First-principles data

| formula | symmetry | functional | speed of sound (shear waves, polycrystal) [km/s] | Debye temperature from elastic wave velocities [K] |
|---|---|---|---|---|
| MgTaPt2 | P4/mmm | r²SCAN | 2.447 | 323.1 |
| Ti₆SeO₅ | P6̄2m | GGA-PBEsol | 4.778 | 717.5 |
| TaNb₃P₃N | Cm | PET-OMAD-S (machine-learned potential) | 3.796 | 517.5 |
| TiGeN2O | Cc | MACE-MPA-0 (machine-learned potential) | 3.068 | 404.4 |
| Y2HfTiN2O4 | C2 | GGA-PBEsol | 3.624 | 524.4 |
| Sc₂PS | P4/mmm | LDA | 4.558 | 582.6 |
| ordered Si₀.₂₅Ge₀.₇₅O₂ | C2 | GGA-PBEsol | 2.731 | 359.7 |
| Cs₂AcLaSeS₃ | Pm | GGA-PBEsol | 1.994 | 204.9 |
| SrLaCu₄Si₄ | Cmmm | PET-OMAD-S (machine-learned potential) | 3.258 | 420.9 |
| Ni₃Pd | I4/mmm | HSE | 2.521 | 363.3 |
| Li₂YBiTe₄ | P2/m | rev-vdW-DF2 | 1.896 | 203.1 |
| Ti2SnGeO8 | Cmmm | GGA-PBEsol | 4.480 | 677.0 |